SiO2(110) surface (I-4), 12.5 Å thick by SevenNet-l3i5 (machine-learned potential) → specific surface energy 1.60 J/m^2 [expt.: SiO2 (amorphous): mean surface energy 0.26 J/m² (siloxane (Si-O-Si) surface)]
ordered CdTe0.5Se0.5 (P-4m2) by GGA-PBE → volume 33.1 Å³/atom